Compound & System & Theory & Remark & O-O bond length [Å] & Highest harmonic wavenumber of the defect's atoms, with the host held [cm-1] & Mean Bader charge of that O [e] \\
\hline
an interstitial O2 molecule in amorphous In-Ga-Zn oxide (In:Ga:Zn = 3:2:1) & charge -1, as a superoxide ion, with O bonded to In at 2.20 Å, Zn at 2.31 Å, and O bonded to In at 2.41 Å & r²SCAN & a learned potential made the glass & 1.331 & 1142 & -0.38 \\
O-O dimer formed by self-trapped holes (peroxide, defect charge +2) in a-InGaZnO$_4$ at a reduced mass density of 5.53 g/cm³ & charge +2, as a peroxide ion, with O bonded to Ga at 1.88 Å, and O bonded to Ga at 1.98 Å, Zn at 2.12 Å, Zn at 2.28 Å & r²SCAN & a learned potential made the glass & 1.491 & 864 & -0.70 \\
interstitial O in amorphous In-Ga oxide (In:Ga = 1:1) & charge 0, as a peroxide ion, with O bonded to Ga at 1.90 Å, In at 2.43 Å, and O bonded to In at 2.12 Å, In at 2.14 Å & r²SCAN & a learned potential made the glass & 1.452 & 928 & -0.70 \\
O interstitial in amorphous In-Zn-O (In:Zn = 5:1) & charge 0, as a peroxide ion, with O bonded to In at 2.31 Å, In at 2.36 Å, In at 2.42 Å, and O bonded to Zn at 2.06 Å, In at 2.20 Å, In at 2.39 Å & r²SCAN & a learned potential made the glass & 1.481 & 860 & -0.71 \\